r2SCAN ΔSCF on r2SCAN+rVV10 geometries predicts that an O atom (bonded to C, and to Hf of the surface) of intact adsorbed HCOOH on chlorinated monoclinic HfO2(-111), with 2.3 terminal Cl and 6.9 bridging Cl per nm² (adsorbate coverage of 0.76 per nm²) (remark: its lab check passed, but had no case like this) has a core-level O 1s binding energy (from the vacuum level of the adsorbate-free surface, calibrated to one measured line) of 538.96 eV, a core-level O 1s binding-energy shift (relative to the substrate's own line) of 1.91 eV, an initial-state part of the O 1s shift (relative to the substrate's own line) of 0.66 eV and a final-state (screening) part of the O 1s shift (relative to the substrate's own line) of 1.25 eV.